## product complex for the gas-phase ligand-exchange reaction TaBr5 + AlH3 → TaHBr4 + AlH2Br, multiplicity: singlet
ωB97X-D3(BJ) results
d(Al–Br) for the bond formed by the reaction: 2.26 Å
MBO(Al–Br) for the bond formed during the reaction: 1.15

## product complex for the gas-phase ligand-exchange reaction TiBr4 + Al(CH3)3 → Ti(CH3)Br3 + Al(CH3)2Br, multiplicity: singlet
ωB97X-D3(BJ) results
d(Al–Br) for the bond formed by the reaction: 2.43 Å
MBO(Al–Br) for the bond formed during the reaction: 0.59